An O atom (bonded to 3 In and 1 Zn at 1.96 to 2.27 Å) in amorphous InGaZnO4 with a low mass density of 4.75 g cm⁻³ (pristine structure from quench run 8) was studied in r2SCAN (remark: such values missed their lab check; a learned potential made the glass), where its oxygen-17 quadrupolar coupling C_Q equals 2.52 MHz and its EFG tensor asymmetry equals 0.37. An O atom (bonded to 2 In and 2 Zn; 2.55 Å from the defect) at interstitial H (charge -1; as a hydroxyl; nearest metals Zn at 2.3 Å, Zn at 2.5 Å, Zn at 2.6 Å, In at 2.9 Å and Zn at 2.9 Å) in amorphous multicomponent oxide with In, Ga and Zn cations in a mole ratio of 1:1:2 was studied in LAK on r2SCAN geometries (remark: such values missed their lab check; a learned potential made the glass; it may ionize in a larger cell; metals trap two of the electrons, and in HSE06 such forms are almost never as stable as charge +1; includes a lasting rearrangement of the glass), where its oxygen-17 quadrupolar coupling C_Q equals -2.77 MHz. An O atom (bonded to 3 In and 1 Zn; 3.23 Å from the defect) at an O vacancy (charge 0; the missing O was bonded to 1 In and 3 Zn; nearest metals Zn at 1.5 Å, Zn at 1.6 Å, In at 2.0 Å, Zn at 3.1 Å and Ga at 3.6 Å) in amorphous multicomponent oxide with In, Ga and Zn cations in a mole ratio of 2:1:2 was studied in HSE06 on r2SCAN geometries (remark: such values missed their lab check; a learned potential made the glass), where its oxygen-17 quadrupolar coupling C_Q equals -1.83 MHz. An O atom (bonded to 3 In and 1 Zn at 2.02 to 2.19 Å) in indium zinc oxide (amorphous, 1 In per 1 Zn) (pristine structure from quench run 3) was studied in LAK on r2SCAN geometries (remark: such values missed their lab check; a learned potential made the glass), where its oxygen-17 quadrupolar coupling C_Q equals -2.88 MHz. An O atom (bonded to 3 Ga at 1.85 to 2.03 Å) in gallium zinc oxide (amorphous, 1 Ga per 1 Zn) (pristine structure from quench run 1) was studied in r2SCAN (remark: such values missed their lab check; a learned potential made the glass), where its oxygen-17 quadrupolar coupling C_Q equals 4.91 MHz and its EFG tensor asymmetry equals 0.37. An O atom (bonded to 1 In and 3 Zn; 3.08 Å from the defect) at an O vacancy holding two H (charge +2; as one H on metal and a hydroxyl; the missing O was bonded to 2 Ga and 1 Zn; nearest metals Ga at 1.7 Å, Zn at 1.9 Å, Ga at 2.5 Å, Ga at 3.1 Å and In at 3.5 Å) in amorphous multicomponent oxide with In, Ga and Zn cations in a mole ratio of 1:3:2 was studied in HSE06 on r2SCAN geometries (remark: such values missed their lab check; a learned potential made the glass), where its oxygen-17 quadrupolar coupling C_Q equals 2.03 MHz. Within HSE06 on r2SCAN geometries, an O atom (bonded to 4 In; 2.58 Å from the defect) at an O vacancy holding two H (charge 0; as two H on metals; the missing O was bonded to 4 In; nearest metals In at 2.0 Å, In at 2.2 Å, In at 2.3 Å, In at 2.6 Å and In at 3.7 Å) in amorphous In2O3 (remark: such values missed their lab check; a learned potential made the glass) is found to have an oxygen-17 quadrupolar coupling C_Q of -1.32 MHz. Within LAK on r2SCAN geometries, an O atom (bonded to 3 In; 3.02 Å from the defect) at interstitial H (charge -1; as H on metal; nearest metals In at 1.9 Å, Ga at 2.4 Å, In at 2.6 Å, Ga at 2.9 Å and In at 3.0 Å) in amorphous In-Ga oxide (In:Ga = 2:1) (remark: such values missed their lab check; a learned potential made the glass; usually not the lowest form at this charge) is found to have an oxygen-17 quadrupolar coupling C_Q of -2.22 MHz.